Computed values

| crystal | symmetry | case | method | remark | result | experiment |
|---|---|---|---|---|---|---|
| C16 Zr2Ni | I4/mcm | +2.25% uniaxial strain along [110], other dimensions held | PET-OMat-S (machine-learned potential) | without LO-TO splitting | top zone-centre optical mode 200 cm-1 | - |
| AlGa₂N₂P | P3m1 | ε_biax = +2% in the (11-20) plane | PET-OMAD-S (machine-learned potential) | - | V/N 14.0 Å³ per atom | - |
| Mo₅Ta₃ | Fmmm | - | WC | - | density of states within about 0.2 eV of the Fermi energy 0.505 states/eV per atom | - |
| LaLuN₂ | R-3m | - | r2SCAN+rVV10 | - | average electron effective mass 0.18 m₀ | - |
| RbKSiF₂Cl₄ | Cm | - | WC | - | ΔEf -2.24 eV per atom | - |
| orthorhombic V₂O₅ | Pmmn | ε_biax = +1.5% in the (100) plane | r2SCAN meta-GGA | - | minimum optical phonon frequency ω_min at the Γ point (imaginary modes negative) 69.19 cm-1; mean high-frequency relative permittivity 4.905; zero-frequency electronic refractive index (directional average) 2.215 | unstrained V2O5 (Pmmn): electronic permittivity = 4, refractive index = 2.42 |
| CuY₂Mg | P4mm | using the MgY₂Ag cell parameters | HSE06 hybrid DFT | - | magnetic moment per atom 0.34 μB/atom | - |
| HfTa2W3 | P-3m1 | - | PET-OMat-S (machine-learned potential) | - | minimum optical phonon frequency ω_min at the Γ point (imaginary modes negative) 98.16 cm-1 | - |
| ZrRu3B | Pm-3m | on the lattice of TaRu3B | HSE06 hybrid DFT | - | computed bandgap energy 0.00 eV | - |
| GaInSSe₂ | Cc | ε_biax = -1.5% in the (010) plane | DFT (PBEsol) | - | computed minimum direct energy gap 0.976 eV | - |
| GaCoFeTi | F-43m | using the TiFeCoAl cell parameters | r2SCAN meta-GGA | - | average nearest-neighbor distance ⟨dNN⟩ 2.495 Å; mean Ga-site bond distance (CN = 8) 2.495 Å | - |
| NbZrAs | I4/mmm | ε_biax = +1.6% in the (001) plane | optB88-vdW | - | density of states within about 0.2 eV of the Fermi energy 0.531 states/eV per atom; energy relative to the unstrained structure 8.445 meV/atom; mean in-plane stress (negative in compression) 4.312 GPa | - |